Experiment gives ZrO2 (monoclinic, P21/c) a density of 5.89 g/cm³ (298 K) and a cohesive energy of 7.63 eV per atom (atomization enthalpy at 298 K, thermochemical cycle). According to r2SCAN, orthorhombic-I ZrO2 (Pbca) has a calculated density of 6.04 g/cc, a decomposition energy (negative if stable) of 13 meV per atom and an atomization energy per atom of 7.52 eV per atom.
According to r2SCAN+U, AlCu3Mg2O8 (P4_332, cubic) has a calculated density of 4.67 g/cc.
According to r2SCAN+U, CaFeO5V (C2/c, monoclinic) has a calculated density of 3.82 g/cc and a decomposition energy (negative if stable) of 33 meV per atom.
At the r2SCAN+rVV10 level, AsSbSn3 (R-3m, rhombohedral) shows a calculated density of 6.79 g/cc, a decomposition energy (negative if stable) of 20 meV per atom, an atomization energy per atom of 3.28 eV per atom and an electronic density of states at the Fermi level N(E_F) of 0.29 per eV per atom.